r²SCAN and r²SCAN+rVV10 gives CdGaSbS (R3m) a frequency of the highest polar LO mode of 344 cm-1. r2SCAN gives In4Sn3O12 (P1) a frequency of the highest polar LO mode of 716 cm-1. r2SCAN gives Zn2Ti3O8 (C2/m) a frequency of the highest polar LO mode of 751 cm-1. r²SCAN and r²SCAN+rVV10 predicts that Sc2Te3 (P-31c) has a frequency of the highest polar LO mode of 281 cm-1. r²SCAN and r²SCAN+rVV10 predicts that BaLa2S4 (I-42d) has a frequency of the highest polar LO mode of 304 cm-1. r²SCAN and r²SCAN+rVV10 predicts that Cs2S3 (Cmc21) has a frequency of the highest polar LO mode of 466 cm-1. r2SCAN gives YScO3 (Pnma) a frequency of the highest polar LO mode of 705 cm-1. r2SCAN gives Sr2LaSbO6 (R-3) a frequency of the highest polar LO mode of 688 cm-1. r²SCAN+U and HSE06 gives cubic perovskite CsMnF3 a frequency of the highest polar LO mode of 402 cm-1. PBEsol+U gives NaEuAsS4 (Ama2) a frequency of the highest polar LO mode of 414 cm-1. r²SCAN and HSE06 gives Gd3Y13O24 (C2) a frequency of the highest polar LO mode of 626 cm-1. r²SCAN and r²SCAN+rVV10 gives TlTmTe2 (R-3m) a frequency of the highest polar LO mode of 161 cm-1.